Calculations on VNi$_{3}$Al$_{2}$ (space group P$\bar{3}$m1) with GGA-PBE yield an energy of formation of -0.47 eV per atom.
Calculations on LuPaIr$_{2}$ (space group Pmc2$_{1}$) with r²SCAN yield a density of 16.09 g/cm³, a cohesive energy of 7.22 eV/atom and a states at Fermi level of 0.665 per eV per atom.
Calculations on PaAl$_{8}$ (space group I4/mmm) with r²SCAN yield a volume of 17.7 Å³ per atom.
Calculations on PbICl (space group P4/nmm) with HSE yield a calculated least direct gap of 3.50 eV.